formula & space group & functional & ΔE$_{mix}$ vs. F-43m ZnSe and F-43m MgSe [meV atom⁻¹] \\
\hline
ordered Mg$_{0.5}$Zn$_{0.5}$Se & P-4m2 & LDA & 18.07 \\